| Compound | Case | Functional | Remark | Result |
|---|---|---|---|---|
| deprotonation of aqueous [La(NH<sub>2</sub>OH)(H<sub>2</sub>O)<sub>7</sub>]³⁺ to give [La(NH<sub>2</sub>OH)(OH)(H<sub>2</sub>O)<sub>6</sub>]²⁺ and H⁺ | ligand, in any protonation state: hydroxylamine | LC-ωPBE-D3(BJ)/SMD//B3LYP-D4 with no outer waters and a literature proton hydration energy | the same calculation in ωB97M-V/SMD missed its lab check; the method's mean absolute error on like measurements is 4.1 log units | pKa (25 °C) 9.9 |
| deprotonation of aqueous [Ru(C<sub>2</sub>H<sub>8</sub>N<sub>2</sub>)<sub>2</sub>(H<sub>2</sub>O)<sub>2</sub>]³⁺ to give [Ru(C<sub>2</sub>H<sub>8</sub>N<sub>2</sub>)<sub>2</sub>(OH)(H<sub>2</sub>O)]²⁺ and H⁺ | ligand, in any protonation state: ethylenediamine | r2SCAN-D4/SMD//B3LYP-D4 with 12 explicit outer waters | the same calculation in ωB97M-V/SMD missed its lab check; the method's mean absolute error on like measurements is 2.6 log units | pKa (25 °C) -0.6 |
| acid dissociation [Sc(C<sub>2</sub>HO<sub>4</sub>)(H<sub>2</sub>O)<sub>5</sub>]²⁺ ⇌ [Sc(C<sub>2</sub>O<sub>4</sub>)(H<sub>2</sub>O)<sub>5</sub>]⁺ + H⁺ in water | ligand, in any protonation state: oxalate | r2SCAN-D4/SMD//B3LYP-D4 with 12 explicit outer waters | the same calculation in ωB97M-V/SMD missed its lab check; the method's mean absolute error on like measurements is 2.6 log units | pKa (25 °C) -3.8 |
| acid dissociation [La(C<sub>2</sub>H<sub>5</sub>O<sub>7</sub>P<sub>2</sub>)(H<sub>2</sub>O)<sub>5</sub>] ⇌ [La(C<sub>2</sub>H<sub>4</sub>O<sub>7</sub>P<sub>2</sub>)(H<sub>2</sub>O)<sub>5</sub>]⁻ + H⁺ in water | ligand, in any protonation state: 1-hydroxyethane-1,1-diphosphonate | r2SCAN-D4/SMD//B3LYP-D4 with 12 explicit outer waters | the same calculation in ωB97M-V/SMD missed its lab check; the method's mean absolute error on like measurements is 2.6 log units | pKa (25 °C) 3.5 |
| acid dissociation [Au(C<sub>2</sub>HO<sub>4</sub>)(H<sub>2</sub>O)] ⇌ [Au(C<sub>2</sub>O<sub>4</sub>)(H<sub>2</sub>O)]⁻ + H⁺ in water | ligand, in any protonation state: oxalate | PBE0-D3(BJ)/SMD//B3LYP-D4 with 12 explicit outer waters | the same calculation in ωB97M-V/SMD missed its lab check; the method's mean absolute error on like measurements is 2.2 log units | pKa (25 °C) -0.8 |
| acid dissociation [Ti(C<sub>6</sub>H<sub>4</sub>O<sub>2</sub>)<sub>2</sub>(H<sub>2</sub>O)<sub>2</sub>] ⇌ [Ti(C<sub>6</sub>H<sub>4</sub>O<sub>2</sub>)<sub>2</sub>(OH)(H<sub>2</sub>O)]⁻ + H⁺ in water | ligand, in any protonation state: catecholate | ωB97M-V/SMD//B3LYP-D4 with 12 explicit outer waters | this method missed its lab check; the method's mean absolute error on like measurements is 1.6 log units | pKa (25 °C) 1.8; standard Gibbs free energy of reaction at 25 °C 10.1 kJ/mol |
| aqueous-phase deprotonation [Co(C<sub>3</sub>H<sub>4</sub>N<sub>2</sub>)<sub>2</sub>(H<sub>2</sub>O)<sub>4</sub>]²⁺ → [Co(C<sub>3</sub>H<sub>4</sub>N<sub>2</sub>)<sub>2</sub>(OH)(H<sub>2</sub>O)<sub>2</sub>]⁺ + H⁺ + H<sub>2</sub>O | ligand, in any protonation state: imidazole | r2SCAN-D4/SMD//B3LYP-D4 with no outer waters and a literature proton hydration energy | the same calculation in ωB97M-V/SMD missed its lab check; the method's mean absolute error on like measurements is 4.0 log units | pKa (25 °C) 9.4 |
| aqueous-phase deprotonation [La(C<sub>6</sub>H<sub>5</sub>O<sub>2</sub>)(H<sub>2</sub>O)<sub>8</sub>]²⁺ → [La(C<sub>6</sub>H<sub>4</sub>O<sub>2</sub>)(H<sub>2</sub>O)<sub>7</sub>]⁺ + H⁺ + H<sub>2</sub>O | ligand, in any protonation state: catecholate | PBE0-D3(BJ)/SMD//B3LYP-D4 with no outer waters and a literature proton hydration energy | the same calculation in ωB97M-V/SMD missed its lab check; the method's mean absolute error on like measurements is 4.1 log units | pKa (25 °C) 6.9 |
| acid dissociation [Fe(C<sub>2</sub>H<sub>8</sub>N<sub>2</sub>)(H<sub>2</sub>O)<sub>4</sub>]²⁺ ⇌ [Fe(C<sub>2</sub>H<sub>8</sub>N<sub>2</sub>)(OH)(H<sub>2</sub>O)<sub>3</sub>]⁺ + H⁺ in water | ligand, in any protonation state: ethylenediamine | PBE0-D3(BJ)/SMD//B3LYP-D4 with no outer waters and a literature proton hydration energy | the same calculation in ωB97M-V/SMD missed its lab check; the method's mean absolute error on like measurements is 4.1 log units | pKa (25 °C) 11.6 |
| the aqueous equilibrium [Cd(C2H3O2)(H2O)6]⁺ ⇌ [Cd(C2H3O2)(OH)(H2O)3] + 2 H2O + H⁺ | ligand, in any protonation state: acetate | DLPNO-CCSD(T)/CBS//B3LYP-D4 plus ωB97M-V/SMD solvation with no outer waters and a literature proton hydration energy | the same calculation in ωB97M-V/SMD missed its lab check; the method's mean absolute error on like measurements is 4.4 log units | pKa (25 °C) 6.7 |
| acid dissociation [Ag(C<sub>2</sub>HO<sub>4</sub>)(H<sub>2</sub>O)<sub>2</sub>] ⇌ [Ag(C<sub>2</sub>O<sub>4</sub>)(H<sub>2</sub>O)<sub>2</sub>]⁻ + H⁺ in water | ligand, in any protonation state: oxalate | ωB97M-V/C-PCM//B3LYP-D4 with no outer waters and a literature proton hydration energy | the same calculation in ωB97M-V/SMD missed its lab check | pKa (25 °C) 6.0 |
| acid dissociation [Mn(C<sub>2</sub>H<sub>6</sub>O<sub>7</sub>P<sub>2</sub>)(H<sub>2</sub>O)<sub>4</sub>] ⇌ [Mn(C<sub>2</sub>H<sub>5</sub>O<sub>7</sub>P<sub>2</sub>)(H<sub>2</sub>O)<sub>4</sub>]⁻ + H⁺ in water | ligand, in any protonation state: 1-hydroxyethane-1,1-diphosphonate | LC-ωPBE-D3(BJ)/SMD//B3LYP-D4 with no outer waters and a literature proton hydration energy | the same calculation in ωB97M-V/SMD missed its lab check; the method's mean absolute error on like measurements is 4.1 log units | pKa (25 °C) 8.7 |
| the aqueous equilibrium [Ca(C3H3O4)(H2O)6]⁺ + H2O ⇌ [Ca(C3H2O4)(H2O)7] + H⁺ | ligand, in any protonation state: malonate | r2SCAN-D4/SMD//B3LYP-D4 with no outer waters and a literature proton hydration energy | the same calculation in ωB97M-V/SMD missed its lab check; the method's mean absolute error on like measurements is 4.0 log units | pKa (25 °C) 7.3 |
| the aqueous equilibrium [Fe(NO3)(H2O)5]⁺ ⇌ [Fe(NO3)(OH)(H2O)4] + H⁺ | ligand, in any protonation state: nitrate | PBE0-D3(BJ)/SMD//B3LYP-D4 with no outer waters and a literature proton hydration energy | the same calculation in ωB97M-V/SMD missed its lab check; the method's mean absolute error on like measurements is 4.1 log units | pKa (25 °C) 10.3 |
| H⁺ dissociation from aqueous [Co(C<sub>10</sub>H<sub>13</sub>N<sub>2</sub>O<sub>8</sub>)(H<sub>2</sub>O)]⁻ to form [Co(C<sub>10</sub>H<sub>12</sub>N<sub>2</sub>O<sub>8</sub>)(H<sub>2</sub>O)]²⁻ | ligand, in any protonation state: ethylenediaminetetraacetate | r2SCAN-D4/SMD//B3LYP-D4 with 12 explicit outer waters | the same calculation in ωB97M-V/SMD missed its lab check; the method's mean absolute error on like measurements is 2.6 log units | pKa (25 °C) -0.8 |
| aqueous-phase deprotonation step [Al(C<sub>10</sub>H<sub>13</sub>N<sub>2</sub>O<sub>8</sub>)(H<sub>2</sub>O)] → [Al(C<sub>10</sub>H<sub>12</sub>N<sub>2</sub>O<sub>8</sub>)]⁻ + H<sub>2</sub>O + H⁺ | ligand, in any protonation state: ethylenediaminetetraacetate | r2SCAN-D4/SMD//B3LYP-D4 with 12 explicit outer waters | the same calculation in ωB97M-V/SMD missed its lab check; the method's mean absolute error on like measurements is 2.6 log units | pKa (25 °C) 1.9 |